Simulation summary

BLYP predicts that BP (boron monophosphide) in P-6m2 (remark: doubtful: it includes the strain energy of another functional's geometry) has an enthalpy of formation of 1.1 eV/atom. As measured, BP (phase not stated) has a formation enthalpy of -27.6 kcal/mol, or -0.598 eV/atom (298 K, crystalline, fluorine bomb calorimetry). DFT-PBEsol predicts that alpha-PbO2-type stannic oxide (remark: doubtful) has a hole effective mass (harmonic mean over directions) of 2.208 m_0. DFT-PBEsol gives K3NbO8 in I-42m (remark: doubtful: it includes the strain energy of another functional's geometry) an enthalpy of formation of -1.5 eV/atom. DFT-PBE predicts that TaNb3C4 in Pmmm has a near-Fermi-level density of states (DOS, window half-width ≈ 0.2 eV) of 0.349 states/eV per atom. DFT-PBEsol predicts that ZrNb7 in P2/m (-0.75% biaxial strain in the (100) plane) has a near-Fermi-level density of states (DOS, window half-width ≈ 0.2 eV) of 1.537 states/eV per atom and a mean biaxial stress (tension positive) of -1.044 GPa. MS2 gives MgAl in Fd-3m a computed band-gap energy of 0.0 eV. Experiment gives MgAl (phase not stated) a band gap of 0 eV (metallic, no gap). MACE-MPA-0 (machine-learned potential) predicts that a 2D sheet of SnZrS2Se2 has an enthalpy of formation of -0.8 eV/atom. DFT-HSE06 gives a 2D sheet of Ti2N2ClBr (on the lattice of Zr2N2ClBr) a computed lowest direct bandgap of 2.295 eV. rigid-ion Morse (force field) predicts that Sr2ZrTiO6 in P4/mmm has a minimum optical phonon frequency ω_min at the Γ point (imaginary modes negative) of -79.22 cm⁻¹. PET-OMat-S (machine-learned potential) predicts that Hf2Nb2N3 in R3m (remark: without LO-TO splitting) has a highest-frequency Γ mode without LO–TO splitting of 567 cm⁻¹. DFT (LDA) predicts that SnC3O8 in C2/m has a volume of 9 Å^3/atom. r2SCAN+SOC gives ThTc2Si2 in I4/mmm a volume of 18 Å^3/atom. DFT (LDA) predicts that Cd3In in Pm-3m has a near-Fermi-level density of states (DOS, window half-width ≈ 0.2 eV) of 0.311 states/eV per atom, a mean Fermi velocity ⟨v_F⟩ of 14.07 10⁵ m/s, a Voigt–Reuss–Hill shear modulus of 5.51 GPa, an E_Hill of 16.05 GPa, a c11 of 95.92 GPa and a c12 of 46.86 GPa. DFT (LDA) predicts that Al3GaO6 in R3 (remark: doubtful: it includes the strain energy of another functional's geometry) has an enthalpy of formation of -3.2 eV/atom. PET-OMat-S (machine-learned potential) predicts that ordered Nb0.8Ta0.2N in I4/mmm (remark: without LO-TO splitting) has a highest-frequency Γ mode without LO–TO splitting of 567 cm⁻¹. SCAN gives ZnGa2S4 (zinc gallium sulfide) in I-4 (on the lattice of ZnGa2Se4) (remark: doubtful) a hole effective mass (harmonic mean over directions) of 0.560 m_0.